Calculated properties

the gas-phase dissociation CH2SiMe3⁻ → CH3Si(CH)(CH3)2 + H⁻ (parent molecule: trimethylsilylmethyl radical) was studied in ωB97M-V//ωB97X-D3(BJ) (remark: not checked against measurements), where its D(0 K) equals 4.46 eV.
the fragmentation of gaseous MoOClI⁺ to MoClI⁺ and a neutral O atom was studied in ωB97M-V//ωB97X-D3(BJ) (remark: not checked against measurements), where its D(0 K) equals 5.90 eV.
Within ωB97M-V//ωB97X-D3(BJ), the gas-phase dissociation Ru(EtCp)(CO)⁻ → Ru(CO) + EtCp⁻ (remark: not checked against measurements) is found to have a D(0 K) of 2.98 eV.
the dissociation of MoBr2(CO)⁺ into MoBr2⁺ and CO in the gas phase was studied in ωB97M-V//ωB97X-D3(BJ) (remark: not checked against measurements), where its D(0 K) equals 1.45 eV.
the gas-phase dissociation CoH(chd)⁻ → CoH⁻ + chd (chd: 1,3-cyclohexadiene) was studied in ωB97M-V//ωB97X-D3(BJ) (remark: not checked against measurements; a ground state's spin is unsure), where its D(0 K) equals 1.60 eV.
Within ωB97M-V//ωB97X-D3(BJ), the gas-phase dissociation GaMeF2⁺ → GaF2 + CH3⁺ (remark: not checked against measurements) is found to have a D(0 K) of 1.96 eV.
Within ωB97M-V//ωB97X-D3(BJ), the CH2CCl⁻ + H dissociation channel of gas-phase C2H3Cl⁻ (a loose complex of fragments) (parent molecule: chloroethylene) (remark: not checked against measurements; the ion is at best metastable) is found to have a D(0 K) of 2.75 eV.
Within ωB97M-V//ωB97X-D3(BJ), the gas-phase dissociation Sb(vinyl)Cl2⁺ → SbCl2 + C2H3⁺ (remark: not checked against measurements) is found to have a D(0 K) of 1.98 eV.
Within ωB97M-V//ωB97X-D3(BJ), the gas-phase dissociation Ru(allyl)Br⁺ → RuBr⁺ + allyl (remark: not checked against measurements; a ground state's spin is unsure) is found to have a D(0 K) of 3.21 eV.
Within ωB97M-V//ωB97X-D3(BJ), the gas-phase dissociation Nb(OMe)2⁻ → Nb(OMe) + OCH3⁻ (remark: not checked against measurements) is found to have a D(0 K) of 4.23 eV.
Within ωB97M-V//ωB97X-D3(BJ), the gas-phase dissociation WCp2⁻ → WCp + Cp⁻ (remark: not checked against measurements; a ground state's spin is unsure; a structure keeps a stray imaginary mode) is found to have a D(0 K) of 4.62 eV.
the gas-phase dissociation HfBr(NMe2)⁺ → HfBr + NMe2⁺ was studied in ωB97M-V//ωB97X-D3(BJ) (remark: not checked against measurements; a ground state's spin is unsure; the ion is taken intact, though it has a lower isomer), where its D(0 K) equals 6.26 eV.
Within ωB97M-V//ωB97X-D3(BJ), the gas-phase dissociation COBr2⁺ (in loosely held pieces) → CBr2⁺ + O (remark: not checked against measurements) is found to have a D(0 K) of 5.72 eV.
Within ωB97M-V//ωB97X-D3(BJ), the fragmentation of gaseous FSO3H⁺ to SO2(OH)⁺ and a neutral F atom (parent molecule: fluorosulfonic acid) (remark: not checked against measurements) is found to have a D(0 K) of 2.03 eV.
the gas-phase dissociation NiCl(OH)⁻ → Ni(OH)⁻ + Cl was studied in ωB97M-V//ωB97X-D3(BJ) (remark: not checked against measurements; a ground state's spin is unsure), where its D(0 K) equals 5.46 eV.
Within ωB97M-V//ωB97X-D3(BJ), the gas-phase dissociation Li(OAc)⁺ → Li + OAc⁺ (rearranged) (remark: not checked against measurements) is found to have a D(0 K) of 3.76 eV.